First-principles data

Calculations on ZrAl₂MgO₆ (#44) with LDA (remark: doubtful) yield a mean electron effective mass of 2.04 m_e.
With PBEsol, we obtain for FeAsCl (#31) (remark: doubtful) a mean electron effective mass of 0.82 m_e.
With PBE, we obtain for TaPb₂YO₆ (#38) (uniaxial strain ε = +4.5% along [010]) a mean electron effective mass of 0.47 m_e.
With LDA, we obtain for Li₂KPS₄ (#121) a mean electron effective mass of 0.52 m_e.
Calculations on orthorhombic ZnSiN₂ (#33) (+1.5% strain along the [100] axis, no transverse cell relaxation) with r2SCAN yield a mean electron effective mass of 0.33 m_e.
With PBE+D3, we obtain for Ag₂Li₂SeTe (#99) a mean electron effective mass of 0.08 m_e.
With PBE, we obtain for BiLiO₃ (#167) a mean electron effective mass of 0.57 m_e.
Calculations on SnGeSiN4 (Pm) with PBEsol yield a mean electron effective mass of 0.28 m_e.